Calculated properties

product complex of the gas-phase ligand exchange Co(acac)2 + AlH(CH3)2 → CoH(acac) + Al(acac)(CH3)2, quartet; acac: acetylacetonate by ωB97X-D3(BJ) → Co–O distance (bond broken in the reaction) 2.13 Å, Co–O Mayer BO (bond cleaved in the reaction) 0.20, Al–H distance (bond broken in the reaction) 4.45 Å, Al–H Mayer BO (bond cleaved in the reaction) 0.00, r_Co–H (bond formed during the reaction) 1.59 Å, Co-H Mayer bond order (bond formed by the reaction) 0.99